Computed values

hybrid DFT (HSE06) gives the (11-20) face of rhombohedral CdZn2S3 (space group R3m, no. 160) (5.8 Å thick layer) a surface energy of 0.41 J m⁻².
EAM (force field) predicts that the (10-10) face of trigonal Ni2Cu7 (space group P-31m, no. 162) (15.0 Å thick layer) has a surface energy of 2.43 J m⁻².
PET-MAD-S 1.6 (machine-learned potential) predicts that the (11-20) face of hexagonal Sc4C2SbTe (space group P-6m2, no. 187) (3.4 Å thick layer) has a surface energy of 0.91 J m⁻².
BEEF-vdW predicts that the (10-11) face of rhombohedral Rh4Co (space group R-3m, no. 166) (4.6 Å thick layer) (remark: doubtful: it includes the strain energy of another functional's geometry) has a surface energy of 2.25 J m⁻².
HSE12s gives the (110) face of orthorhombic HfZrCoNi (space group Amm2, no. 38) (7.6 Å thick layer) (remark: doubtful: it includes the strain energy of another functional's geometry) a surface energy of 2.01 J m⁻².
DFT-PBEsol gives the (100) surface of Cu2O (space group Cmcm) (5.5 Å film) a surface energy of 1.03 J m⁻².
LDA+SOC predicts that the (110) surface of MgZrRhIn (space group F-43m) (7.0 Å film) has a surface energy of 1.61 J m⁻².
DFT (r2SCAN) predicts that the (11-20) face of rhombohedral Mn2FeCo (space group R3m, no. 160) (3.6 Å thick layer) has a surface energy of 2.03 J m⁻².
HSEsol gives the (110) surface of Sc4PdIn3 (space group P4/mmm) (9.3 Å film) (remark: doubtful: it includes the strain energy of another functional's geometry) a surface energy of 1.21 J m⁻².
MEAM (force field) gives the (110) face of orthorhombic MnFeNi2 (space group Pmmm, no. 47) (4.0 Å thick layer) (remark: not the ground state; doubtful: the cells may differ in a second way, such as a distortion that only some of them made, so their differences needn't come from the stated change) a surface energy of 1.86 J m⁻².
DFT (r2SCAN) gives the (010) face of monoclinic CdGePAs (space group Cc, no. 9) (16.5 Å thick layer) a surface energy of 0.66 J m⁻².
PET-OMat-S (machine-learned potential) predicts that the (100) face of tetragonal Nb8Ni (space group I4/mmm, no. 139) (14.3 Å thick layer) has a surface energy of 2.47 J m⁻².
DFT-PBEsol gives the (100) face of tetragonal LaYBC2 (space group I4mm, no. 107) (9.4 Å thick layer) (remark: doubtful: the cell's symmetry or starting geometry may have kept it from a lower structure) a surface energy of 1.59 J m⁻².
TM predicts that the (11-20) face of hexagonal TaMo3C2N2 (space group P-6m2, no. 187) (7.2 Å thick layer) (remark: doubtful: it includes the strain energy of another functional's geometry) has a surface energy of 3.39 J m⁻².
DFT-PBEsol gives the (100) face of tetragonal Cs2TiBr5I (space group I4mm, no. 107) (3.8 Å thick layer) a surface energy of 0.10 J m⁻².
TM predicts that the (001) face of orthorhombic CsI2Br (space group Pnma, no. 62) (14.5 Å thick layer) (remark: doubtful: it includes the strain energy of another functional's geometry) has a surface energy of 0.13 J m⁻².